First-principles data

non-crystalline SiO₂ with 4.1 surface OH groups per square nanometer, reaction [C2H3O2]* + CoCp(CO)2 → [C2H3O2]Co(C5H5)(CO)* + CO (CoCp(CO)2 = dicarbonyl(cyclopentadienyl)cobalt) at a full inhibitor layer of acetic acid (bound by AcOH + OH* → C2H3O2* + H2O; 3.4 per nm²), less one molecule per cell,, lateral cell area: 1.45 nm²; optB88-vdW//r2SCAN+rVV10 (remark: not checked against measurements; one patch of a glass that a learned potential made; the slab has a lower form); ΔE_rxn (separated reactants → adsorbed products) 0.69 eV
hydroxylated monoclinic HfO₂(-111) surface with 2.3 terminal and 2.3 bridging OH groups per nm², reaction O-[C3H9Si]* + HfCl4 → O-HfCl3* + [C3H9Si]Cl at a full inhibitor layer of (dimethylamino)trimethylsilane (bound by SiMe3(NMe2) + H* → SiC3H9* + C2H7N; 3.1 per nm²), less one molecule per cell,, 1.31 nm² supercell, gas pressure 10 Pa; transition-state theory on ωB97M-V//r2SCAN+rVV10 (remark: not checked against measurements; the reference layer relaxed to a lower form; with estimated vibrations); log k (base 10, k in s⁻¹) for the surface reaction from the adsorbed state at 250 °C -2.0
pristine TiN(100), reaction RuO4 → RuO3* + O* at a full inhibitor layer of 2,2,6,6-tetramethyl-3,5-heptanedione (enol) (bound by Hthd → C11H19O2* + ½ H2; 1.7 per nm²), 1.78 nm² supercell, gas pressure 10 Pa; transition-state theory on rev-vdW-DF2//r2SCAN+rVV10 (remark: not checked against measurements; from a constrained structure, not a true saddle; its electronic state is in doubt; no saddle was found; other bonds change too; with estimated vibrations); log10(net TOF / s⁻¹) at 150 °C, without competing reactions 4.3; log10(net TOF / s⁻¹) at 250 °C, without competing reactions 4.3; log10(net TOF / s⁻¹) at 350 °C, without competing reactions 4.2
bare Ru(0001), reaction Hf(NMe2)4 → C8H23HfN4* + H* (by C-H scission; Hf(NMe2)4 = tetrakis(dimethylamido)hafnium) at a full inhibitor layer of 1,3-diisopropylimidazol-2-ylidene (bound by IiPr → C9H15N2* + ½ H2; 1.9 per nm²), less one molecule per cell,, 1.57 nm² cell; optB88-vdW//r2SCAN+rVV10 (remark: not checked against measurements; the top may be a constrained point on the way into the layer); ΔETS (vs. separated reactants) -0.94 eV; shift of the transition-state energy by the inhibitor, inhibited less uninhibited surface, each at its best site 1.79 eV
tungsten (110) surface with an ordered (2×1) oxygen adlayer in three-fold hollows at half-monolayer coverage, reaction MoCl5 → MoCl4* + Cl* at a full inhibitor layer of butanethiol (bound by BuSH → C4H9S* + ½ H2; 5.3 per nm²), less one molecule per cell,, lateral cell area: 1.70 nm²; r2SCAN+rVV10 (remark: not checked against measurements; an unconfirmed saddle; the adsorbed precursor is ionized, so this holds only at about one per cell; the reference layer relaxed to a lower form); activation energy from the adsorbed state 0.74 eV
clean Cu(111) surface, reaction Ru(PhEt)(Et-chd) → Ru(Et-chd)* + PhEt* (Ru(PhEt)(Et-chd) = (1-ethyl-1,4-cyclohexadiene)(ethylbenzene)ruthenium) at a full inhibitor layer of butanethiol (bound by BuSH → C4H9S* + ½ H2; 6.1 per nm²), less one molecule per cell,, lateral cell area: 1.48 nm²; optB88-vdW//r2SCAN+rVV10 (remark: not checked against measurements; a surface atom is drawn up, over an unknown barrier; from a constrained structure, not a true saddle; the inhibitors move aside, over an unknown barrier); ΔETS (vs. separated reactants) 2.01 eV; activation energy from the adsorbed state 2.93 eV; shift of the transition-state energy by the inhibitor, inhibited less uninhibited surface, each at its best site 2.34 eV